Computed values

ordered Cd0.8Zn0.2Te [Cm, monoclinic], Te-site As (AsTe) (site 5 of 5), 1 in 15 by GGA-PBE (remark: doubtful: it includes the strain energy of another functional's geometry) -> energy of substitution 1.35 eV
IrRh2Al3 [C2/m], Cd substituting for Al (next to 2 Ir and 6 Rh), 1 in 12 by GGA-PBE (remark: doubtful: it includes the strain energy of another functional's geometry) -> energy of substitution 2.25 eV
lanthanum hexaboride [Pm-3m, cubic], La-site Ca (CaLa), 1 in 8 by GGA-PBEsol -> energy of substitution 1.25 eV
tungsten molybdenum carbide WMo2C3 [P-6m2, hexagonal], Mo-site Nb (NbMo), 1 in 8 by MACE-MPA-0 (machine-learned potential) -> energy of substitution -0.24 eV